First-principles data

| Formula | Space group | Case | Method | Remark | Result | measured |
|---|---|---|---|---|---|---|
| TiW3Al2C2 | P-3m1 | O substituting for C (site 1 of 3), 8.33% O | PBEsol | - | lattice parameter a 2.990 Å; c 27.05 Å; average distance from the impurity site to the 6 nearest atoms 2.124 Å; lattice volume change on a per-atom basis -0.012 % | - |
| ZrBeSi | P63/mmc | (11-20) surface, 5.6 Å film | PBEsol | - | work function Φ 4.41 eV | - |
| In6SbAs4P | Cm, no. 8 | - | r²SCAN | - | maximum zone-centre phonon frequency ω_max of the modelled cell 303.8 cm^-1; excess enthalpy over a mechanical mixture of Cmc21 In3As2P and Cmc21 In3SbAs2 7.862 meV/atom | - |
| germanium monosulfide (11-20) surface | R3m, no. 160 | 11.3 Å thick film | PBEsol | - | average nearest-neighbor distance ⟨dNN⟩ 2.444 Å; distance between the top and bottom atomic planes of the slab 9.356 Å; shortest interatomic distance d_min 2.389 Å | - |
| BaSn3 | P63/mmc, no. 194 | - | MACE-MPA-0 (machine-learned potential) | - | E_form -0.47 eV atom⁻¹ | formation enthalpy = -189 kJ/mol (relative to gray tin) |
| ordered W0.5Mo0.5SSe | Cm, no. 8 | two-dimensional (2D) nanosheet, 3-layer slab | PBE+D3(BJ) | - | cleaving energy 0.58 J m-2 | - |
| ilmenite sodium niobate (10-11) surface | - | 8.9 Å thick film | MACE-MPA-0 (machine-learned potential) | - | γ_surf 0.61 J m-2 | - |
| SnSi2CGe2 | Imm2 | (100) surface, 7.7 Å film | WC | - | work function Φ 4.72 eV | - |
| Y2ScInN4 | I4/mmm | - | BLYP | - | calculated largest spacing between adjacent energy levels near the Fermi level 0.474 eV; calculated E_gap (HOMO-LUMO) 0.474 eV | - |
| rutile vanadium dioxide (001) surface | - | 7.0 Å thick film | PBEsol | - | γ_surf 1.45 J m-2 | - |
| chalcopyrite CuGaSe2 | I-42d | (110) surface, 6.0 Å film | PBE+D3 | - | calculated direct gap Eg,dir 1.043 eV | bulk CuGaSe2 (I-42d): band gap = 1.68 eV (bulk) |
| Hf4AgCu (100) surface | C2/m, no. 12 | 11.3 Å thick film | PBEsol | - | electronic DOS in a window of about ±0.2 eV centered on the Fermi energy 1.577 states/eV per atom | - |
| 2H-silicon carbide (10-10) surface | P63mc, no. 186 | 8.0-Å-thick slab passivated with hydrogen | PBE0@PBE | - | IP 5.96 eV | - |
| CdZn2TeSe2 | P3m1, no. 156 | - | HSE06@PBE | - | calculated band gap Eg 1.16 eV | - |
| Li2AuGa (110) surface | F-43m, no. 216 | 6.5 Å thick film | r²SCAN | - | work function Φ 3.75 eV | - |
| ordered NbW0.5Mo0.5 | P2/m, no. 10 | - | AM05 | - | electronic DOS in a window of about ±0.4 eV centered on the Fermi energy 0.689 states/eV per atom | - |
| thorium oxyselenide (100) surface | P4/nmm, no. 129 | 6.0 Å thick film | LDA | - | conduction band minimum below the vacuum level 3.11 eV | - |
| ScBiSb2Se3Te3 | Pm, no. 6 | - | PBE+D3(BJ) | - | lattice parameter a 7.170 Å; unit-cell parameter b 4.099 Å; c 10.09 Å; crystallographic density Dx 6.451 g/cm3; average nearest-neighbor distance ⟨dNN⟩ 2.811 Å; conventional unit-cell parameter β 104.0 ° | - |
| ordered InP0.75As0.25 (010) surface | Cm, no. 8 | 8.4 Å thick film | HSE06@PBE | - | calculated band gap Eg 1.96 eV | - |
| ordered Zr0.5Ti0.5O2 (100) surface | I-4m2, no. 119 | 7.7 Å thick film | r²SCAN | doubtful: it includes the strain energy of another functional's geometry | γ_surf 0.78 J m-2 | - |
| Ga4Al2As3P3 | P1, no. 1 | - | GFN1-xTB (tight binding) | - | V/N 22.5 Å^3/atom | - |
| ordered In0.5Al0.5P | P3m1, no. 156 | Al_P[0] (next to 4 Al), supercell size: 32 atoms, reference: pure elements | r²SCAN | doubtful | defect formation enthalpy ΔHf 4.19 eV | - |
| CoNiAl2 (110) surface | P4/mmm, no. 123 | 8.2 Å thick film | PBE | - | work function Φ 4.80 eV | - |
| Au3NbSe3S | R3m, no. 160 | - | HSE06@PBE | - | calculated largest spacing between adjacent energy levels near the Fermi level 1.149 eV; calculated E_gap (HOMO-LUMO) 1.149 eV | - |